Simulation summary

Crystal & Space group & System & Method & Result \\
\hline
lead titanate (PbTiO$_3$) & R$\bar{3}$ & 300 K & r2SCAN+rVV10 & frequency below which heat is carried (50%) 39 cm-1; frequency below which heat is carried (90%) 225 cm-1 \\
FeTaP & Pnma & mobile electrons & HSE06 + SOC & Seebeck coefficient at 900 K (doping 1e+18 per cm³) -8 μV/K; Seebeck coefficient at 900 K (doping 1e+19 per cm³) -8 μV/K; Seebeck coefficient at 900 K (doping 1e+20 per cm³) -8 μV/K; Seebeck coefficient at 900 K (doping 1e+21 per cm³) -10 μV/K \\
MgZnTi2O6 & R3 & - & DFT-r2SCAN & rms displacement along one axis at 298 K (Mg) 0.073 Å; rms displacement along one axis at 298 K (Zn) 0.079 Å; rms displacement along one axis at 298 K (Ti) 0.064 Å; rms displacement along one axis at 298 K (O) 0.072 Å \\
BiBaSbO$_6$ & P$\bar{3}$1c & - & DFT-r2SCAN & theoretical least direct gap with spin-orbit coupling 2.46 eV \\
AlInAg$_2$Se$_4$ & I$\bar{4}$ & mobile electrons & r2SCAN + SOC & Seebeck coefficient at 900 K (doping 1e+18 per cm³) -384 μV/K; Seebeck coefficient at 900 K (doping 1e+19 per cm³) -199 μV/K; Seebeck coefficient at 900 K (doping 1e+20 per cm³) -72 μV/K \\
ZnMgTeSe & R3m & - & r2SCAN+rVV10 & rms displacement along one axis at 298 K (Mg) 0.125 Å; rms displacement along one axis at 298 K (Zn) 0.126 Å; rms displacement along one axis at 298 K (Te) 0.110 Å; rms displacement along one axis at 298 K (Se) 0.114 Å \\
GaV$_2$C & P6$_3$/mmc & C 1s core electrons, reference: graphite, in space group 194 & DFT-r2SCAN & binding energy from the Fermi level 282.55 eV; binding energy shift -1.85 eV; initial state part of the shift -0.71 eV; screening part of the shift -1.15 eV \\
In3PO4 & P63 & - & DFT-r2SCAN & strongest infrared line 973 cm-1; strongest infrared line's intensity 2348 km/mol; total infrared intensity 7259 km/mol; highest polar longitudinal frequency 1011 cm-1 \\